{"formula": "zinc-blende ZnSe", "case": "As at an interstitial site", "xc": "DFT-HSE06", "remark": "the guest may have taken a host atom's site", "d_min(As–Se), q = +3 [Å]": 2.45}
{"formula": "2H-WSe₂", "case": "As at an interstitial site", "xc": "r²SCAN+rVV10", "d_min(As–Se), q = +2 [Å]": 2.58, "d_min(As–Se), q = 0 [Å]": 2.17, "d_min(As–Se), q = -1 [Å]": 2.18}
{"formula": "3R-InSe", "case": "As at an interstitial site", "xc": "DFT-HSE06", "d_min(As–Se), q = +1 [Å]": 2.45, "d_min(As–In), q = 0 [Å]": 2.53, "d_min(As–In), q = -1 [Å]": 2.51}
{"formula": "alpha-GeSe", "sg": "Pnma", "case": "interstitial As", "xc": "DFT-HSE06", "remark": "this charge state isn't settled", "d_min(As–Se), q = +1 [Å]": 2.46, "d_min(As–Se), q = -1 [Å]": 2.30}
{"formula": "2H-MoSe₂", "sg": "P6₃/mmc", "case": "As substitutional on Mo", "xc": "r²SCAN+rVV10", "remark": "this charge state isn't settled", "d_min(As–Se), q = +1 [Å]": 2.49, "off-center displacement of As (charge state +1) [Å]": 0.64}